First-principles data

cubic lanthanum aluminum oxide, biaxially strained by +0.75% in the (001) plane by DFT (LDA) => computed band gap E_g 3.34 eV; vs experiment: unstrained LaAlO3 (perovskite): band gap = 5.6 eV (d-state bandgap)
InGaAl2P4 (R3m), -3% biaxial strain in the (0001) plane, other dimensions held by DFT-PBEsol => frequency of the lowest Γ-point optical mode (negative values denote imaginary frequencies) 46.43 cm⁻¹
MgHgZnS₃ (P3m1), biaxially strained by -2.4% in the (0001) plane by PW91 => computed minimum direct band gap 0.885 eV
HfGeSi₂O₈ (Immm) by r²SCAN+rVV10 (remark: doubtful: it includes the strain energy of another functional's geometry) => formation energy from the elements -2.83 eV atom⁻¹
GaVC2 (Cm), +1.5% biaxial strain in the (001) plane by DFT-PBEsol => cell volume per atom 12.0 A^3/atom
HZO (Pc), biaxially strained by -0.5% in the (010) plane by DFT-r2SCAN => cell volume per atom 11.6 A^3/atom
GaAlPSb (Pmm2), biaxially strained by +1% in the (010) plane by DFT-r2SCAN => frequency of the lowest Γ-point optical mode (negative values denote imaginary frequencies) 84.68 cm⁻¹
Ga₂PSb (R3̄m), lattice fixed to that of In₂PSb by DFT-PBEsol => frequency of the lowest Γ-point optical mode (negative values denote imaginary frequencies) -26.03 cm⁻¹